Task: estimate the r2SCAN meta-GGA result for the (001) surface plane of Ba2CuSi [Pmmn, orthorhombic].
Answer: work function 2.19 eV

Task: estimate the r2SCAN meta-GGA result for the (010) surface plane of Ho3Ir [Pnma, orthorhombic].
Answer: work function 2.87 eV

Q: What does r2SCAN meta-GGA give for the (103) surface plane of tetragonal tungsten disilicide?
A: The work function is 4.55 eV.
When WSi2 (I4/mmm) is measured, the work function is 4.62 eV.

Task: estimate the r2SCAN meta-GGA result for the (111) surface plane of YPd2Sn [Fm-3m, cubic].
Answer: work function 4.49 eV

Task: estimate the r2SCAN meta-GGA result for the (0001) surface plane of Hf3Nb2Ga3 [P63/mcm, hexagonal].
Answer: work function 3.64 eV

Q: What does r2SCAN meta-GGA give for the (113) surface plane of Zr2Ir9Pt4Al5 [P4/mmm, tetragonal]?
A: The work function is 4.56 eV.

Q: What does r2SCAN meta-GGA give for the (111) surface of Zr3Ni2 [Cmmm] (no spin)?
A: The work function is 3.90 eV.

Task: estimate the r²SCAN+rVV10 result for the (110) surface plane of Th2NiC2 [I4/mmm, tetragonal] (without spin polarization).
Answer: work function 3.03 eV

Q: What does r2SCAN meta-GGA give for the (100) surface of Mo5SiSb2 [I4/mcm]?
A: The work function is 4.60 eV.

Task: estimate the r²SCAN+rVV10 result for the (10-12) surface plane of RaCuP [P63/mmc, hexagonal].
Answer: work function 2.59 eV

Q: What does r2SCAN meta-GGA give for the (112) surface plane of YNi2Si2 [I4/mmm, tetragonal] (without spin polarization)?
A: The work function is 4.30 eV.

Task: estimate the r2SCAN meta-GGA result for the (102) surface of CuZnS2 [I-42d].
Answer: work function 6.04 eV

Q: What does r2SCAN meta-GGA give for the (001) surface plane of Ca2Pt2Cd [Immm, orthorhombic]?
A: The work function is 2.35 eV.

Q: What does r2SCAN meta-GGA give for the (112) surface plane of ThRh2Si2 [I4/mmm, tetragonal]?
A: The work function is 4.02 eV.

Task: estimate the r²SCAN+rVV10 result for the (100) surface plane of KPd3Si [Pm-3m, cubic].
Answer: work function 2.94 eV

Task: estimate the r²SCAN+rVV10 result for the (001) surface plane of BiRhTe [P21/c, monoclinic].
Answer: work function 4.58 eV

Q: What does r2SCAN meta-GGA give for the (100) surface plane of La2Ru2Al [Immm, orthorhombic]?
A: The work function is 2.28 eV.

Task: estimate the r²SCAN+rVV10 result for the (101) surface plane of TiPd [P4/mmm, tetragonal].
Answer: work function 4.12 eV

Q: What does r2SCAN meta-GGA give for the (001) surface plane of gold [Im-3m, cubic]?
A: The work function is 4.97 eV.
In experiments on Au (fcc, Fm-3m), the work function is 5.47 eV (single crystal, (001) face).

Task: estimate the r²SCAN+rVV10 result for the (001) surface plane of LiNiP [P4/nmm, tetragonal] (without spin polarization).
Answer: work function 2.97 eV

Task: estimate the r²SCAN+rVV10 result for the (0001) surface plane of CsPd3Bi2 [P-3m1, trigonal].
Answer: work function 1.74 eV

Q: What does DFT (PBE) give for the (001) surface of LiBaNiGe [P21/m] (no spin)?
A: The work function is 1.92 eV.

Task: estimate the r²SCAN+rVV10 result for the (10-10) surface plane of Ba3ScTe5 [P63/mcm, hexagonal].
Answer: work function 2.47 eV

Task: estimate the r2SCAN meta-GGA result for the (110) surface plane of CaBeSi [I41md, tetragonal].
Answer: work function 3.65 eV

Q: What does DFT (PBE) give for the (001) surface of YRu2Si2 [I4/mmm]?
A: The work function is 2.49 eV.

Q: What does r²SCAN+rVV10 give for the (100) surface plane of SrPtBe [P213, cubic]?
A: The work function is 2.63 eV.

Q: What does r2SCAN meta-GGA give for the (112) surface plane of Mg3Pd2Au2 [I4/mmm, tetragonal]?
A: The work function is 4.22 eV.

Task: estimate the r2SCAN meta-GGA result for the (001) surface plane of SrRh2Ge2 [I4/mmm, tetragonal].
Answer: work function 1.61 eV

Q: What does DFT (PBE) give for the (111) surface of La3Mg [Pm-3m]?
A: The work function is 3.07 eV.

Q: What does r2SCAN meta-GGA give for the (010) surface plane of LaHfTa5Mo3 [Cmcm, orthorhombic]?
A: The work function is 2.97 eV.

Q: What does r2SCAN meta-GGA give for the (013) surface plane of orthorhombic dinickel germanide (without spin polarization)?
A: The work function is 4.94 eV.

Task: estimate the r2SCAN meta-GGA result for the (112) surface plane of Pt5SnP [P4/mmm, tetragonal].
Answer: work function 5.09 eV